Q: What does DFT (PBEsol) give for BiAuSe₂ [P3m1]?
A: The V/N is 28.7 Å3/atom.

Q: What does DFT (PBEsol) give for Ni₄PtFe₃ [P4/mmm]?
A: The lattice constant a is 5.060 angstrom, the c is 3.567 angstrom, the mass density is 10.86 g/cm^3, the nearest-neighbor distance averaged over all atoms is 2.502 angstrom, the minimum first-shell distance around Pt is 2.530 angstrom and the distance from platinum to the furthest atom in its first coordination sphere is 2.550 angstrom.

Task: estimate the DFT-LDA result for SnCdCu₂O₄ [P312] (remark: doubtful: it includes the strain energy of another functional's geometry).
Answer: ΔE relative to the P3̄m1 configuration -217.6 meV/atom

Task: estimate the DFT (PBEsol) result for ZrCo₂CaO₆ [R32].
Answer: V/N 9.6 Å3/atom

Q: What does revPBE give for ordered Cd₀.₅Zn₀.₅O [P3m1]?
A: The V/N is 15.0 Å3/atom.

Q: What does DFT (PBEsol) give for AgBr [F-43m]?
A: The mass density is 5.385 g/cm^3, the nearest-neighbor distance averaged over all atoms is 2.659 angstrom, the lattice constant a is 6.141 angstrom and the ⟨d⟩ from the Ag site to its 4 NNs is 2.659 angstrom.
Measurements on AgBr (bromyrite, Fm-3m) find a density of 6.473 g/cm³ (298 K).

Task: estimate the DFT (PBE) result for CuSeO4 [Cmcm].
Answer: mass density 4.486 g/cm^3, nearest-neighbor distance averaged over all atoms 1.722 angstrom, lattice constant a 5.581 angstrom, unit-cell edge length b 8.143 angstrom, c 6.728 angstrom and ⟨d⟩ from the Cu site to its 6 NNs 2.123 angstrom

Q: What does DFT (PBE) give for ordered IrNiSi₀.₅Ge₁.₅ [Pm] ((001) in-plane biaxial strain of +3%, no out-of-plane cell relaxation)?
A: The electronic DOS in a window of about ±0.2 eV centered on the Fermi energy is 0.317 states/eV per atom.

Q: What does DFT (PBE) give for ordered InP₀.₅Sb₀.₅ [R3m] (at a pressure of 2 GPa)?
A: The V/N is 30.3 Å3/atom.

Q: What does r2SCAN meta-GGA give for TiMoSeS [P3m1]?
A: The electronic DOS in a window of about ±0.2 eV centered on the Fermi energy is 0.658 states/eV per atom and the mean Fermi velocity ⟨vF⟩ is 3.996 10⁵ m/s.

Task: estimate the DFT (PBEsol) result for ordered Sn₀.₂₅Si₀.₇₅O₂ [C2] (-3.6% biaxial strain parallel to (001)).
Answer: hole effective mass (harmonic mean over directions) 3.323 m_e, total energy per atom referenced to zero strain 5.244 meV/atom and average in-plane normal stress (+ tensile, − compressive) -1.194 GPa

Q: What does DFT (PBE) give for Sn₂GeTe₃ [P3̄m1] (+2.4% strain along [11̄00], no Poisson relaxation)?
A: The total energy per atom referenced to zero strain is 4.116 meV/atom and the σ (uniaxial, tension positive) is 1.859 GPa.